Calculated properties

We ran r2SCAN+rVV10 on Mo(100) + 5.1 S/nm² (adsorbed on the bare surface) (0.79 nm^2 surface supercell) (remark: from a provisional projection; r2SCAN+rVV10's magnetism here may be an artefact) and found that its mean S-Mo ICOHP for added sulfur bonded to 5 Mo is -2.56 eV and its mean ICOBI per S–Mo bond, added S with 5 Mo neighbors is 0.39.